Computed values

compound & case & functional & remark & result \\
\hline
gaseous TiCpBr & name: bromo(cyclopentadienyl)titanium & r²SCAN-D4//ωB97X-D3(BJ) & the singlet is spin-contaminated, so the true gap is probably about twice this & E(singlet) − E(triplet) 0.37 eV \\
gaseous B(CF3)2⁻ & triplet, anion of: bis(trifluoromethyl)boron & r²SCAN-D4//ωB97X-D3(BJ) & a ground state's spin is unsure & E(singlet) − E(triplet) 0.16 eV \\
gaseous WCl(OH) & name: chloro(hydroxo)tungsten & ωB97M-V//ωB97X-D3(BJ) & the singlet is spin-contaminated, so the true gap is probably about twice this; a ground state's spin is unsure & E(singlet) − E(triplet) 0.35 eV \\
gaseous MoCl3(OtBu) & name: (tert-butoxo)trichloromolybdenum & B2GP-PLYP-D3(BJ)//ωB97X-D3(BJ) & the singlet is spin-contaminated, so the true gap is probably about twice this & E(singlet) − E(triplet) 0.35 eV \\
gaseous IrOBr4⁻ & triplet, anion of: tetrabromooxoiridium & r²SCAN-D4//ωB97X-D3(BJ) & the singlet is spin-contaminated, so the true gap is probably about twice this & E(singlet) − E(triplet) 0.27 eV \\
gaseous NiCl2(NHMe2) & name: dichloro(dimethylamine)nickel & r²SCAN-D4//ωB97X-D3(BJ) & the singlet is spin-contaminated, so the true gap may differ much & E(singlet) − E(triplet) 0.40 eV \\
gaseous RuO2Br⁺ & triplet, cation of: bromodioxoruthenium & PBE0-D3(BJ)//ωB97X-D3(BJ) & the singlet is spin-contaminated, so the true gap may differ much; a ground state's spin is unsure & E(singlet) − E(triplet) 0.03 eV \\
gaseous V(NMe2)3 & name: tris(dimethylamido)vanadium & B2GP-PLYP-D3(BJ)//ωB97X-D3(BJ) & the singlet is spin-contaminated, so the true gap is probably about twice this & E(singlet) − E(triplet) 0.45 eV \\
gaseous Mo(NtBu)Cl⁻ & triplet, anion of: (tert-butylimido)chloromolybdenum & r²SCAN-D4//ωB97X-D3(BJ) & the singlet is spin-contaminated, so the true gap is probably about twice this & E(singlet) − E(triplet) 0.04 eV \\
gaseous TaBr & name: tantalum monobromide & PBE0-D3(BJ)//ωB97X-D3(BJ) & the singlet is spin-contaminated, so the true gap is probably about twice this; a ground state's spin is unsure & E(singlet) − E(triplet) 0.20 eV \\
gaseous NiOBr⁻ & triplet, anion of: bromooxonickel & ωB97M-V//ωB97X-D3(BJ) & the singlet is spin-contaminated, so the true gap is probably about twice this & E(singlet) − E(triplet) 0.51 eV \\
gaseous ZrEtCl & name: chloro(ethyl)zirconium & PBE0-D3(BJ)//ωB97X-D3(BJ) & the singlet is spin-contaminated, so the true gap may differ much; a ground state's spin is unsure & E(singlet) − E(triplet) 0.17 eV \\
gaseous NbO(OH) & name: hydroxooxoniobium & B2GP-PLYP-D3(BJ)//ωB97X-D3(BJ) & the singlet is spin-contaminated, so the true gap is probably about twice this & E(singlet) − E(triplet) 0.20 eV \\
gaseous Ru(OAc)3⁺ & triplet, cation of: tris(acetato)ruthenium & B2GP-PLYP-D3(BJ)//ωB97X-D3(BJ) & the singlet is spin-contaminated, so the true gap is probably about twice this & E(singlet) − E(triplet) 0.39 eV \\
gaseous WOI⁺ & triplet, cation of: iodooxotungsten & B2GP-PLYP-D3(BJ)//ωB97X-D3(BJ) & the singlet is spin-contaminated, so the true gap is probably about twice this & E(singlet) − E(triplet) 0.28 eV \\
gaseous MoOBr3⁻ & triplet, anion of: tribromooxomolybdenum & PBE0-D3(BJ)//ωB97X-D3(BJ) & the singlet is spin-contaminated, so the true gap is probably about twice this & E(singlet) − E(triplet) 0.27 eV \\
gaseous NiH(acac) & name: (acetylacetonato)hydridonickel & r²SCAN-D4//ωB97X-D3(BJ) & the singlet is spin-contaminated, so the true gap may differ much & E(singlet) − E(triplet) 0.31 eV \\
gaseous ReO(NH2) & name: amidooxorhenium & r²SCAN-D4//ωB97X-D3(BJ) & the singlet is spin-contaminated, so the true gap is probably about twice this & E(singlet) − E(triplet) 0.17 eV \\
gaseous NiMe⁺ & triplet, cation of: methylnickel & ωB97M-V//ωB97X-D3(BJ) & the singlet is spin-contaminated, so the true gap is probably about twice this & E(singlet) − E(triplet) 0.38 eV \\
gaseous SeMe⁺ & triplet, cation of: methylselenium & r²SCAN-D4//ωB97X-D3(BJ) & the singlet is spin-contaminated, so the true gap is probably about twice this & E(singlet) − E(triplet) 0.37 eV \\
gaseous Nb(NtBu)F & name: (tert-butylimido)fluoroniobium & ωB97M-V//ωB97X-D3(BJ) & the singlet is spin-contaminated, so the true gap is probably about twice this & E(singlet) − E(triplet) 0.18 eV \\
gaseous IrBr3 & name: iridium tribromide & ωB97M-V//ωB97X-D3(BJ) & - & E(singlet) − E(triplet) 0.17 eV; E_el(quintet) − E_el(triplet) 0.27 eV \\
gaseous NiCl(NH2) & name: amidochloronickel & B2GP-PLYP-D3(BJ)//ωB97X-D3(BJ) & the singlet is spin-contaminated, so the true gap is probably about twice this & E(singlet) − E(triplet) 0.61 eV \\
gaseous CoF(CO)3 & name: tricarbonylfluorocobalt & r²SCAN-D4//ωB97X-D3(BJ) & a ground state's spin is unsure & E(singlet) − E(triplet) 0.31 eV \\
gaseous Ta(NMe2)2⁻ & triplet, anion of: bis(dimethylamido)tantalum & PBE0-D3(BJ)//ωB97X-D3(BJ) & the singlet is spin-contaminated, so the true gap is probably about twice this & E(singlet) − E(triplet) 0.22 eV \\
gaseous MoOF⁺ & triplet, cation of: fluorooxomolybdenum & r²SCAN-D4//ωB97X-D3(BJ) & the singlet is spin-contaminated, so the true gap is probably about twice this & E(singlet) − E(triplet) 0.15 eV \\
gaseous AuI2⁺ & triplet, cation of: gold diiodide & B2GP-PLYP-D3(BJ)//ωB97X-D3(BJ) & the singlet is spin-contaminated, so the true gap is probably about twice this; a ground state's spin is unsure & E(singlet) − E(triplet) 0.02 eV \\
gaseous TaFCl⁺ & triplet, cation of: chlorofluorotantalum & ωB97M-V//ωB97X-D3(BJ) & the singlet is spin-contaminated, so the true gap is probably about twice this & E(singlet) − E(triplet) 0.16 eV \\
gaseous RhOCl2⁻ & triplet, anion of: dichlorooxorhodium & PBE0-D3(BJ)//ωB97X-D3(BJ) & the singlet is spin-contaminated, so the true gap is probably about twice this & E(singlet) − E(triplet) 0.24 eV \\
gaseous TiCl(OMe)2⁻ & triplet, anion of: chlorodimethoxotitanium & B2GP-PLYP-D3(BJ)//ωB97X-D3(BJ) & the singlet is spin-contaminated, so the true gap may differ much; a ground state's spin is unsure & E(singlet) − E(triplet) 0.16 eV \\
gaseous RuCl2(CO) & name: carbonyldichlororuthenium & r²SCAN-D4//ωB97X-D3(BJ) & the singlet is spin-contaminated, so the true gap may differ much & E(singlet) − E(triplet) 0.17 eV \\
gaseous WClBr3 & name: tribromochlorotungsten & ωB97M-V//ωB97X-D3(BJ) & the singlet is spin-contaminated, so the true gap is probably about twice this & E(singlet) − E(triplet) 0.31 eV \\